First-principles data

[PET-OMat-S (machine-learned potential)] Ti6TaCo5 intermetallic in Immm, orthorhombic: lowest optical-branch frequency at the BZ center (negative for an imaginary mode) = 110.9 cm^-1
[DFT (PBEsol)] yttrium germanide (Y2Ge5) in Pmmn, orthorhombic: lowest optical-branch frequency at the BZ center (negative for an imaginary mode) = 47.40 cm^-1
[DFT (PBEsol)] La2CrAl3 intermetallic in P6_3/mmc, hexagonal: lowest optical-branch frequency at the BZ center (negative for an imaginary mode) = 71.88 cm^-1
[PET-MAD-S 1.6 (machine-learned potential)] lithium barium cadmium germanide (Li2BaCd2Ge2) in R-3m, rhombohedral: lowest optical-branch frequency at the BZ center (negative for an imaginary mode) = 57.50 cm^-1